Simulation summary

the reaction RhCl(PF3)* → Rh(PF3)* + Cl* on Rh(100) was studied in rev-vdW-DF2, where its Rh-Cl distance in the transition state (breaking bond) equals 3.29 Å, its magnitude of the transition state's imaginary frequency (rigid slab) equals 31 cm-1, its net Bader charge on the adsorbate in the transition state equals -0.42 e and its zero-point correction to the forward barrier equals -0.01 eV.

RhCl3* → RhCl2* + Cl* on Al/Rh-terminated RhAl(110) with 7.9 preadsorbed CH3 per nm² (1.01 nm² cell) was studied in rev-vdW-DF2, where its Rh-Cl distance in the transition state (breaking bond) equals 3.05 Å, its magnitude of the transition state's imaginary frequency (rigid slab) equals 48 cm-1, its net Bader charge on the adsorbate in the transition state equals -1.60 e and its zero-point correction to the forward barrier equals -0.02 eV.